Relaxed structures from a DFT study of CH3CH2O adsorbed on Ru(0001) precovered with 1.3 dmbd per nm²

They can include metastable forms and reference structures, such as a clean host or a free molecule. Learned potentials proposed many of the starting structures, and made any amorphous part.

A slab (C14H25ORu100), relaxed in rev-vdW-DF2 with the first 50 atoms held:
140
Lattice="13.5531 0 0 -6.7765 11.7373 0 0 0 25" pbc="T T F"
Ru 0 1.565 6
Ru 2.711 1.565 6
Ru 5.421 1.565 6
Ru 8.132 1.565 6
Ru 10.842 1.565 6
Ru -1.355 3.912 6
Ru 1.355 3.912 6
Ru 4.066 3.912 6
Ru 6.777 3.912 6
Ru 9.487 3.912 6
Ru -2.711 6.26 6
Ru 0 6.26 6
Ru 2.711 6.26 6
Ru 5.421 6.26 6
Ru 8.132 6.26 6
Ru -4.066 8.607 6
Ru -1.355 8.607 6
Ru 1.355 8.607 6
Ru 4.066 8.607 6
Ru 6.776 8.607 6
Ru -5.421 10.955 6
Ru -2.711 10.955 6
Ru 0 10.955 6
Ru 2.711 10.955 6
Ru 5.421 10.955 6
Ru 1.355 0.782 8.138
Ru 4.066 0.782 8.138
Ru 6.777 0.782 8.138
Ru 9.487 0.782 8.138
Ru 12.198 0.782 8.138
Ru 0 3.13 8.138
Ru 2.711 3.13 8.138
Ru 5.421 3.13 8.138
Ru 8.132 3.13 8.138
Ru 10.843 3.13 8.138
Ru -1.355 5.477 8.138
Ru 1.355 5.477 8.138
Ru 4.066 5.477 8.138
Ru 6.777 5.477 8.138
Ru 9.487 5.477 8.138
Ru -2.711 7.825 8.138
Ru 0 7.825 8.138
Ru 2.711 7.825 8.138
Ru 5.421 7.825 8.138
Ru 8.132 7.825 8.138
Ru -4.066 10.172 8.138
Ru -1.355 10.172 8.138
Ru 1.355 10.172 8.138
Ru 4.066 10.172 8.138
Ru 6.777 10.172 8.138
Ru 5.426 1.567 10.243
Ru -5.425 10.949 10.233
Ru 0.009 1.557 10.281
Ru 2.707 1.559 10.286
Ru 8.131 1.561 10.278
Ru 10.836 1.568 10.255
Ru -1.361 3.92 10.271
Ru 1.363 3.916 10.278
Ru 4.073 3.92 10.289
Ru 6.77 3.918 10.28
Ru 9.487 3.917 10.279
Ru -2.709 6.264 10.265
Ru 0.004 6.263 10.255
Ru 2.708 6.269 10.274
Ru 5.417 6.271 10.268
Ru 8.137 6.259 10.276
Ru -4.063 8.611 10.283
Ru -1.344 8.595 10.276
Ru 1.349 8.604 10.271
Ru 4.066 8.607 10.273
Ru 6.772 8.597 10.274
Ru -2.719 10.959 10.294
Ru 0 10.965 10.28
Ru 2.723 10.968 10.27
Ru 5.421 10.959 10.291
Ru 9.47 0.811 12.335
Ru -0.007 3.169 12.343
Ru 2.697 3.166 12.322
Ru 8.17 3.152 12.327
Ru 10.819 3.15 12.343
Ru -1.388 5.501 12.315
Ru 1.367 5.452 12.328
Ru 4.087 5.458 12.335
Ru 6.769 5.485 12.337
Ru 9.493 5.483 12.341
Ru -2.734 7.831 12.333
Ru 5.46 7.806 12.333
Ru 8.137 7.784 12.332
Ru -1.383 10.144 12.316
Ru 1.383 10.231 12.335
Ru 4.069 10.187 12.348
Ru 1.377 0.763 12.44
Ru 4.094 0.798 12.36
Ru 6.796 0.792 12.365
Ru 12.207 0.808 12.447
Ru 5.422 3.15 12.366
Ru -0.026 7.822 12.445
Ru 2.708 7.848 12.41
Ru 6.762 10.133 12.354
Ru -4.032 10.171 12.354
O 5.463 1.61 13.852
C -1.122 2.244 14.142
C 2.573 9.303 14.129
C -5.616 11.038 14.097
H -0.267 3.013 14.25
H 7.082 10.259 14.229
H 1.7 10.01 14.315
C 0.767 0.645 14.505
C 12.835 0.896 14.518
H 11.533 2.663 14.633
C 0.999 7.385 14.624
C 2.368 7.916 14.55
C -0.173 8.204 14.604
H 3.481 9.783 14.552
H -4.709 10.606 14.573
H 1.497 5.234 14.694
H -0.091 9.273 14.818
H -1.083 7.752 15.007
H -0.197 5.645 15.109
C 0.844 5.988 15.186
H 4.424 7.717 15.181
C 5.556 1.685 15.288
H 3.518 6.199 15.267
H 10.939 0.368 15.43
H 2.666 1.099 15.432
H 1.525 2.461 15.442
C 3.438 7.287 15.416
C 1.605 1.367 15.54
H 6.434 2.31 15.523
H 5.393 10.817 15.518
H -0.162 11.562 15.543
C 12.014 0.169 15.563
H 4.652 2.207 15.645
H -1.94 11.401 15.579
C 5.682 0.3 15.885
H 1.133 5.988 16.255
H 3.226 7.471 16.488
H 12.303 0.506 16.577
H 1.279 1.091 16.562
H 5.7 0.361 16.984

A slab (C14H25ORu100), relaxed in rev-vdW-DF2 with the first 50 atoms held:
140
Lattice="13.5531 0 0 -6.7765 11.7373 0 0 0 25" pbc="T T F"
Ru 0 1.565 6
Ru 2.711 1.565 6
Ru 5.421 1.565 6
Ru 8.132 1.565 6
Ru 10.842 1.565 6
Ru -1.355 3.912 6
Ru 1.355 3.912 6
Ru 4.066 3.912 6
Ru 6.777 3.912 6
Ru 9.487 3.912 6
Ru -2.711 6.26 6
Ru 0 6.26 6
Ru 2.711 6.26 6
Ru 5.421 6.26 6
Ru 8.132 6.26 6
Ru -4.066 8.607 6
Ru -1.355 8.607 6
Ru 1.355 8.607 6
Ru 4.066 8.607 6
Ru 6.776 8.607 6
Ru -5.421 10.955 6
Ru -2.711 10.955 6
Ru 0 10.955 6
Ru 2.711 10.955 6
Ru 5.421 10.955 6
Ru 1.355 0.782 8.138
Ru 4.066 0.782 8.138
Ru 6.777 0.782 8.138
Ru 9.487 0.782 8.138
Ru 12.198 0.782 8.138
Ru 0 3.13 8.138
Ru 2.711 3.13 8.138
Ru 5.421 3.13 8.138
Ru 8.132 3.13 8.138
Ru 10.843 3.13 8.138
Ru -1.355 5.477 8.138
Ru 1.355 5.477 8.138
Ru 4.066 5.477 8.138
Ru 6.777 5.477 8.138
Ru 9.487 5.477 8.138
Ru -2.711 7.825 8.138
Ru 0 7.825 8.138
Ru 2.711 7.825 8.138
Ru 5.421 7.825 8.138
Ru 8.132 7.825 8.138
Ru -4.066 10.172 8.138
Ru -1.355 10.172 8.138
Ru 1.355 10.172 8.138
Ru 4.066 10.172 8.138
Ru 6.777 10.172 8.138
Ru 1.355 3.909 10.234
Ru -0.006 1.548 10.273
Ru 2.712 1.568 10.284
Ru 5.425 1.564 10.269
Ru 8.131 1.576 10.27
Ru 10.848 1.568 10.27
Ru -1.359 3.919 10.289
Ru 4.055 3.915 10.29
Ru 6.778 3.909 10.268
Ru 9.48 3.911 10.277
Ru -2.718 6.261 10.256
Ru 0.009 6.25 10.278
Ru 2.706 6.261 10.273
Ru 5.425 6.257 10.277
Ru 8.123 6.258 10.272
Ru -4.07 8.611 10.282
Ru -1.36 8.612 10.274
Ru 1.365 8.611 10.279
Ru 4.06 8.599 10.27
Ru 6.78 8.607 10.263
Ru -5.415 10.954 10.281
Ru -2.705 10.959 10.27
Ru 0.001 10.957 10.267
Ru 2.71 10.952 10.286
Ru 5.424 10.963 10.262
Ru 1.367 0.743 12.333
Ru 4.04 0.775 12.329
Ru 9.531 0.758 12.342
Ru 12.196 0.821 12.332
Ru 10.851 3.133 12.328
Ru 5.385 3.15 12.334
Ru 4.087 5.507 12.327
Ru 6.784 5.507 12.327
Ru 9.472 5.489 12.328
Ru -2.741 7.845 12.342
Ru 2.69 7.825 12.333
Ru 8.162 7.801 12.334
Ru 4.108 10.139 12.348
Ru -4.047 10.175 12.336
Ru -1.399 10.187 12.327
Ru 6.785 0.774 12.407
Ru -0.019 3.088 12.351
Ru 2.727 3.121 12.355
Ru 8.153 3.156 12.438
Ru -1.344 5.504 12.445
Ru 1.385 5.458 12.447
Ru 5.423 7.819 12.36
Ru -0.007 7.861 12.351
Ru 1.371 10.151 12.352
Ru 6.767 10.175 12.359
O 5.436 9.366 13.875
C 8.145 0.154 14.117
C 1.159 3.982 14.099
H 0.3 3.211 14.233
C -1.116 6.931 14.152
H 9.183 0.584 14.311
H -0.265 7.705 14.26
C 7.024 0.998 14.541
C 0.774 5.33 14.508
C -0.712 5.583 14.516
H 1.355 10.861 14.538
C 7.209 2.454 14.609
H 5.08 3.069 14.58
C 8.487 3.094 14.611
H 2.064 3.546 14.576
H -2.017 7.345 14.641
H 9.385 2.515 14.849
H 8.51 4.112 15.011
C 6.039 3.262 15.123
H 6.245 4.339 15.081
H -0.907 11.026 15.177
H 4.966 0.809 15.255
C 5.425 9.365 15.311
C 5.96 0.362 15.409
H -1.452 3.738 15.414
H -2.616 5.081 15.416
H 2.681 5.8 15.424
C -1.551 4.828 15.528
C 1.615 6.046 15.545
H 1.517 7.139 15.463
H 4.551 11.334 15.485
H 6.336 11.316 15.512
H 4.523 8.813 15.629
H 6.316 8.803 15.642
C 5.433 10.781 15.847
H 5.829 2.985 16.173
H 6.223 0.466 16.48
H -1.238 5.093 16.556
H 1.299 5.752 16.565
H 5.415 10.77 16.948

A slab (C14H25ORu100), relaxed in rev-vdW-DF2 with the first 50 atoms held:
140
Lattice="13.5531 0 0 -6.7765 11.7373 0 0 0 25" pbc="T T F"
Ru 0 1.565 6
Ru 2.711 1.565 6
Ru 5.421 1.565 6
Ru 8.132 1.565 6
Ru 10.842 1.565 6
Ru -1.355 3.912 6
Ru 1.355 3.912 6
Ru 4.066 3.912 6
Ru 6.777 3.912 6
Ru 9.487 3.912 6
Ru -2.711 6.26 6
Ru 0 6.26 6
Ru 2.711 6.26 6
Ru 5.421 6.26 6
Ru 8.132 6.26 6
Ru -4.066 8.607 6
Ru -1.355 8.607 6
Ru 1.355 8.607 6
Ru 4.066 8.607 6
Ru 6.776 8.607 6
Ru -5.421 10.955 6
Ru -2.711 10.955 6
Ru 0 10.955 6
Ru 2.711 10.955 6
Ru 5.421 10.955 6
Ru 1.355 0.782 8.138
Ru 4.066 0.782 8.138
Ru 6.777 0.782 8.138
Ru 9.487 0.782 8.138
Ru 12.198 0.782 8.138
Ru 0 3.13 8.138
Ru 2.711 3.13 8.138
Ru 5.421 3.13 8.138
Ru 8.132 3.13 8.138
Ru 10.843 3.13 8.138
Ru -1.355 5.477 8.138
Ru 1.355 5.477 8.138
Ru 4.066 5.477 8.138
Ru 6.777 5.477 8.138
Ru 9.487 5.477 8.138
Ru -2.711 7.825 8.138
Ru 0 7.825 8.138
Ru 2.711 7.825 8.138
Ru 5.421 7.825 8.138
Ru 8.132 7.825 8.138
Ru -4.066 10.172 8.138
Ru -1.355 10.172 8.138
Ru 1.355 10.172 8.138
Ru 4.066 10.172 8.138
Ru 6.777 10.172 8.138
Ru 2.707 6.264 10.234
Ru -0.001 10.952 10.237
Ru -0.005 1.569 10.273
Ru 2.708 1.567 10.251
Ru 5.43 1.557 10.282
Ru 8.13 1.567 10.271
Ru 10.846 1.566 10.28
Ru -1.359 3.91 10.268
Ru 1.345 3.916 10.289
Ru 4.065 3.921 10.279
Ru 6.79 3.916 10.279
Ru 9.491 3.912 10.284
Ru 0.004 6.25 10.278
Ru -2.715 6.265 10.271
Ru 5.429 6.258 10.277
Ru 8.126 6.266 10.277
Ru -4.072 8.607 10.28
Ru -1.365 8.599 10.271
Ru 1.36 8.618 10.283
Ru 4.071 8.606 10.291
Ru 6.778 8.611 10.258
Ru -5.416 10.97 10.274
Ru -2.709 10.962 10.287
Ru 2.708 10.957 10.28
Ru 5.415 10.96 10.274
Ru 1.332 0.821 12.333
Ru 9.525 0.802 12.339
Ru 12.207 0.784 12.338
Ru -0.008 3.134 12.338
Ru 2.695 3.106 12.324
Ru 8.167 3.143 12.335
Ru 10.838 3.132 12.345
Ru 5.418 3.171 12.344
Ru 6.791 5.437 12.336
Ru -1.36 5.477 12.338
Ru 4.037 5.502 12.339
Ru 9.512 5.453 12.33
Ru -2.666 7.8 12.328
Ru -0.038 7.811 12.317
Ru -1.361 10.137 12.349
Ru -4.077 10.197 12.35
Ru 4.035 10.196 12.33
Ru 6.796 10.228 12.343
Ru 6.804 0.769 12.434
Ru 1.356 5.482 12.356
Ru 2.691 7.832 12.353
Ru 5.431 7.848 12.379
Ru 8.149 7.832 12.425
Ru 1.388 10.176 12.355
Ru 4.08 0.806 12.46
O 2.596 6.317 13.888
C 4.32 2.24 14.146
C 8.1 9.389 14.123
C -0.159 11.05 14.097
H 5.167 3.021 14.25
H -1.014 10.277 14.231
H 7.194 10.021 14.37
C 6.226 0.658 14.505
C 4.739 0.898 14.524
C 5.52 8.001 14.545
H -4.559 9.945 14.493
H 3.42 2.645 14.64
C 8.058 7.995 14.586
H 0.752 10.618 14.567
C 6.785 7.321 14.67
H 5.481 9.062 14.818
H 7.543 5.266 14.928
H 4.677 7.438 14.951
H 5.774 5.457 15.098
H -3.389 7.985 15.061
C 6.745 5.939 15.284
C 2.241 6.39 15.285
H 9.396 6.403 15.26
H 1.206 6.767 15.338
H 8.138 1.157 15.399
H 6.958 2.48 15.446
H 1.711 4.304 15.444
C -4.317 7.484 15.383
H 2.859 0.371 15.472
C 7.071 1.388 15.53
C 3.936 0.176 15.588
H -2.681 10.825 15.554
H 2.901 7.133 15.765
H 3.407 4.671 15.894
C 2.368 5.034 15.944
H 6.866 6.04 16.38
H 9.089 7.69 16.461
H 4.24 0.526 16.593
H 6.77 1.093 16.554
H 2.076 5.101 17.003

A slab (C14H25ORu100), relaxed in rev-vdW-DF2 with the first 50 atoms held:
140
Lattice="13.5531 0 0 -6.7765 11.7373 0 0 0 25" pbc="T T F"
Ru 0 1.565 6
Ru 2.711 1.565 6
Ru 5.421 1.565 6
Ru 8.132 1.565 6
Ru 10.842 1.565 6
Ru -1.355 3.912 6
Ru 1.355 3.912 6
Ru 4.066 3.912 6
Ru 6.777 3.912 6
Ru 9.487 3.912 6
Ru -2.711 6.26 6
Ru 0 6.26 6
Ru 2.711 6.26 6
Ru 5.421 6.26 6
Ru 8.132 6.26 6
Ru -4.066 8.607 6
Ru -1.355 8.607 6
Ru 1.355 8.607 6
Ru 4.066 8.607 6
Ru 6.776 8.607 6
Ru -5.421 10.955 6
Ru -2.711 10.955 6
Ru 0 10.955 6
Ru 2.711 10.955 6
Ru 5.421 10.955 6
Ru 1.355 0.782 8.138
Ru 4.066 0.782 8.138
Ru 6.777 0.782 8.138
Ru 9.487 0.782 8.138
Ru 12.198 0.782 8.138
Ru 0 3.13 8.138
Ru 2.711 3.13 8.138
Ru 5.421 3.13 8.138
Ru 8.132 3.13 8.138
Ru 10.843 3.13 8.138
Ru -1.355 5.477 8.138
Ru 1.355 5.477 8.138
Ru 4.066 5.477 8.138
Ru 6.777 5.477 8.138
Ru 9.487 5.477 8.138
Ru -2.711 7.825 8.138
Ru 0 7.825 8.138
Ru 2.711 7.825 8.138
Ru 5.421 7.825 8.138
Ru 8.132 7.825 8.138
Ru -4.066 10.172 8.138
Ru -1.355 10.172 8.138
Ru 1.355 10.172 8.138
Ru 4.066 10.172 8.138
Ru 6.777 10.172 8.138
Ru -0.001 10.953 10.235
Ru -0.002 1.569 10.274
Ru 2.705 1.567 10.251
Ru 5.431 1.559 10.278
Ru 8.129 1.564 10.271
Ru 10.845 1.567 10.281
Ru -1.354 3.909 10.281
Ru 1.348 3.913 10.285
Ru 4.064 3.919 10.271
Ru 6.786 3.915 10.28
Ru 9.491 3.914 10.285
Ru -2.722 6.259 10.26
Ru 0.01 6.255 10.259
Ru 2.712 6.266 10.268
Ru 5.426 6.263 10.255
Ru 8.129 6.269 10.274
Ru -4.069 8.61 10.294
Ru -1.355 8.603 10.263
Ru 1.362 8.611 10.291
Ru 4.077 8.597 10.278
Ru 6.768 8.602 10.271
Ru -5.412 10.972 10.275
Ru -2.717 10.96 10.29
Ru 2.708 10.957 10.286
Ru 5.413 10.963 10.268
Ru 1.338 0.817 12.336
Ru 9.522 0.799 12.34
Ru 12.2 0.788 12.339
Ru -0.003 3.121 12.339
Ru 8.164 3.142 12.333
Ru 10.835 3.134 12.341
Ru 2.69 3.151 12.338
Ru 5.41 3.169 12.343
Ru 6.786 5.448 12.328
Ru 9.468 5.44 12.333
Ru 1.403 5.461 12.332
Ru 4.032 5.499 12.318
Ru -2.667 7.803 12.34
Ru -0.003 7.778 12.339
Ru 2.698 7.828 12.332
Ru -1.369 10.165 12.341
Ru 4.039 10.194 12.325
Ru 6.793 10.232 12.336
Ru 6.808 0.768 12.438
Ru -1.357 5.493 12.352
Ru 5.393 7.821 12.447
Ru 8.114 7.851 12.41
Ru -4.069 10.2 12.351
Ru 1.39 10.171 12.355
Ru 4.078 0.803 12.455
O -1.297 7.018 13.9
C 4.318 2.241 14.148
C 7.947 9.315 14.125
C -0.176 11.036 14.088
H 5.173 3.012 14.25
H -1.042 10.267 14.215
H 7.075 10.032 14.303
C 6.213 0.644 14.505
C 4.727 0.894 14.52
C 7.726 7.933 14.549
H 3.422 2.659 14.643
C 6.354 7.407 14.621
C 5.187 8.229 14.601
H -4.701 9.789 14.557
H 0.73 10.597 14.562
H 6.858 5.257 14.686
H 5.264 9.301 14.81
H 4.272 7.778 14.995
H 5.159 5.662 15.092
C 6.199 6.008 15.177
H -3.794 7.766 15.223
H 0.329 5.388 15.322
H 8.887 6.222 15.264
C -1.153 6.961 15.327
H 1.009 7.039 15.332
H 2.836 0.37 15.445
H 8.124 1.122 15.412
C 8.784 7.306 15.43
C 7.058 1.361 15.538
H 6.954 2.454 15.461
H -2.719 10.812 15.513
C 3.91 0.164 15.567
H -1.97 6.33 15.717
C 0.198 6.405 15.724
H -1.288 7.989 15.713
H 6.482 6.001 16.247
H 8.543 7.466 16.5
H 4.21 0.493 16.581
H 6.75 1.063 16.559
H 0.279 6.362 16.822
